r2SCAN ΔSCF run on a-In–Ga–Zn–O with cation ratio In:Ga:Zn = 1:3:2, Ga atom (with a share of the trapped electrons; neighbours O at 1.89, 1.91, 2.04 and 2.10 Å; nearest metal Ga at 2.45 Å; 2.42 Å from the defect) at interstitial H (charge -1; as a hydroxyl; nearest metals Ga at 2.4 Å, Zn at 2.7 Å, Ga at 2.9 Å, In at 3.1 Å and In at 3.2 Å) (remark: not checked against measurements; a learned potential made the glass; metals trap two of the electrons, and in HSE06 such forms are almost never as stable as charge +1; includes a lasting rearrangement of the glass; without the cell's charged background, about 0.2 eV higher per unit of positive charge) finished: ΔBE(Ga 2p) relative to the Ga mean in the defect-free film = -0.34 eV
LAK ΔSCF on r2SCAN geometries run on a-In–Ga–Zn–O with cation ratio In:Ga:Zn = 1:1:4, Ga atom (neighbours O at 1.87, 1.88, 1.94, 1.96 and 2.09 Å; nearest metal Zn at 2.98 Å), defect-free, quenched sample 1 (remark: not checked against measurements; a learned potential made the glass) finished: ΔBE(Ga 2p) relative to the Ga mean in the defect-free film = -0.04 eV
LAK ΔSCF on r2SCAN geometries run on a-InGaZnO4 model prepared by cooling at 270 K/ps, Ga atom (neighbours O at 1.80, 1.82 and 1.91 Å; H at 1.63 Å; nearest metal Zn at 3.13 Å; 1.63 Å from the defect) at an O vacancy holding two H (charge 0; as two H on metals; the missing O was bonded to 2 Ga and 1 Zn; nearest metals Zn at 1.8 Å, Ga at 2.0 Å, Ga at 2.2 Å, In at 3.6 Å and Zn at 3.7 Å) (remark: not checked against measurements; a learned potential made the glass; includes a lasting rearrangement of the glass) finished: ΔBE(Ga 2p) relative to the Ga mean in the defect-free film = 0.03 eV
HSE06 ΔSCF on r2SCAN geometries run on amorphous Ga-Zn-O with Ga:Zn = 2:1, Ga atom (with a share of the trapped electrons; neighbours O at 1.81, 1.93 and 1.99 Å; nearest metal Ga at 2.59 Å; 1.4 Å from the defect) at an O vacancy (charge 0; the missing O was bonded to 2 Ga and 2 Zn; nearest metals Ga at 1.4 Å, Ga at 1.6 Å, Zn at 2.1 Å, Zn at 2.6 Å and Ga at 3.4 Å) (remark: not checked against measurements; a learned potential made the glass) finished: ΔBE(Ga 2p) relative to the Ga mean in the defect-free film = -0.38 eV